WNi3MgZn (space group I4/mmm); MACE-MPA-0 (machine-learned potential); atomic volume: 13 Å3/atom
ScGa2AlN4 (space group Amm2), +1.5% uniaxial strain along [100], other dimensions held; DD-RSH-CAM; calculated band gap: 3.8 eV
Sr2HfSe4 (space group I4/mmm, no. 139); WC; calculated minimum vertical band gap: 0.511 eV
LaHfNO2 (space group I2_12_12_1, no. 24); HSE06+BSE (remark: doubtful); lowest direct exciton binding energy: 0.368 eV; E_X (lowest bright state): 3.111 eV; n(589 nm) with excitonic effects: 2.542
IF3 (space group Cmc2_1, no. 36), at a pressure of 4 GPa; DSH; calculated band gap: 4.2 eV
Rh4NiPtAl6 (space group I4/mmm, no. 139); r2SCAN; lowest zone-center optical phonon frequency (negative if imaginary): 89.26 1/cm
MgCd3Zr4Zn4 (space group I4mm, no. 107); r2SCAN; calculated band gap: 0.0 eV
MgZrCuAg (space group F-43m), on the lattice of MgZrAuAg; mBEEF; average DOS within approximately ±0.2 eV of the Fermi level: 0.506 states/eV per atom; ⟨v_F⟩: 4.832 10⁵ m/s